DFT results

[r²SCAN] interstitial P in amorphous TiSi, starting positions at the largest voids, after relaxation, mean over sites (remark: a learned potential made the glass): Bader partial charge of phosphorus at the transition state of the lowest-activation-energy hop = -1.49 e, volume assigned to phosphorus by Bader partitioning at the transition state of the lowest-activation-energy hop = 19.7 Å³, local moment on the P atom at the top of the lowest migration barrier = 0 Bohr magnetons, NN distance of P (saddle point, lowest-barrier hop) = 2.26 Å
[r²SCAN] zinc-blende GaP, complex of Si replacing Ga and Te replacing P (SiGa–TeP), charge state 0: avg. Bader charge (3 P sites, 2.5 Å from defect center) = -1.00 e, avg. Bader charge (3 Ga sites, 3.8 Å from defect center) = 0.75 e, avg. Bader charge (2 Ga sites, 3.9 Å from defect center) = 0.80 e, avg. Bader charge (3 Ga sites, 4.1 Å from defect center) = 0.80 e, avg. Bader charge (3 P sites, 4.8 Å from defect center) = -0.79 e, avg. Bader charge (2 P sites, 6.2 Å from defect center) = -0.80 e